Computed values

Within r2SCAN, YPd2Sn (Fm-3m) is found to have a density of states N(E) averaged over approximately EF ± 0.2 eV of 0.478 states/eV per atom, an average electron speed at the Fermi level of 5.476 10⁵ m/s, a polarization-averaged intraband plasma energy of 4.558 eV and a ⟨ρλ⟩ (orientational average) of 14.27 10⁻¹⁶ Ω m².
ScAuGaAl4 (P4/mmm) was studied in r2SCAN, where its density of states N(E) averaged over approximately EF ± 0.2 eV equals 0.324 states/eV per atom.
Within SCAN+rVV10, tetragonal Sn7Sb (No. 121) (lattice fixed to that of Sn7Ge) is found to have a density of states N(E) averaged over approximately EF ± 0.2 eV of 0.461 states/eV per atom.
Within r2SCAN, orthorhombic WMoIrCo (No. 47) is found to have a density of states N(E) averaged over approximately EF ± 0.2 eV of 0.504 states/eV per atom and an average electron speed at the Fermi level of 6.291 10⁵ m/s.
Within r2SCAN, SrRhNi (Imma) is found to have a density of states N(E) averaged over approximately EF ± 0.2 eV of 0.753 states/eV per atom.
tetragonal PdPtNi2 (No. 123) was studied in LDA, where its density of states N(E) averaged over approximately EF ± 0.2 eV equals 1.821 states/eV per atom, its average electron speed at the Fermi level equals 2.498 10⁵ m/s, its spin polarisation near the Fermi level equals -33.98 % and its largest atomic spin magnetic moment equals 0.503 μ_B.
Within HSE12, orthorhombic RuCoAl (No. 63) (+1.6% (001) biaxial strain) is found to have a density of states N(E) averaged over approximately EF ± 0.2 eV of 0.229 states/eV per atom, a spin polarisation near the Fermi level of -1.03 %, a largest atomic spin magnetic moment of 2.344 μ_B, a strain energy per atom of 7.502 meV per atom and an average in-plane stress (tensile positive) of 5.631 GPa.
trigonal ZnGeSb (No. 164) was studied in LDA, where its density of states N(E) averaged over approximately EF ± 0.2 eV equals 0.231 states/eV per atom.
Within LDA, Sr2AuO4 (I4/mmm) (on the lattice of Sr2CuO4) is found to have a density of states N(E) averaged over approximately EF ± 0.2 eV of 0.089 states/eV per atom.
Within r2SCAN, rhombohedral Pt3Au2 (No. 166) is found to have a density of states N(E) averaged over approximately EF ± 0.2 eV of 0.929 states/eV per atom.
tetragonal Zr2N (No. 141) was studied in HSE06, where its density of states N(E) averaged over approximately EF ± 0.2 eV equals 0.304 states/eV per atom.
Co2AgAl (P3m1) (+2% uniaxial strain along [1-100]) was studied in PBEsol, where its density of states N(E) averaged over approximately EF ± 0.2 eV equals 0.782 states/eV per atom, its average electron speed at the Fermi level equals 2.950 10⁵ m/s, its spin polarisation near the Fermi level equals -46.78 %, its largest atomic spin magnetic moment equals 1.832 μ_B, its strain energy per atom equals 2.110 meV per atom and its σ (uniaxial, tension positive) equals 2.941 GPa.